Simulation summary

wurtzite AlN with 16.7% Lu on the cation sublattice, relaxed lattice parameters and positions (zero stress), one Al40Lu8N48 SQS, no configurational averaging by PBEsol (remark: not checked against measurements) → a-axis length 3.214 Å, cell parameter c 5.049 Å
rock-salt AlN co-doped with 25 at.% Zn and 12.5 at.% Ta (cation basis), relaxed lattice parameters and positions (zero stress), one Al30Zn12Ta6N48 SQS, no configurational averaging by PBEsol (remark: not checked against measurements) → a-axis length 4.181 Å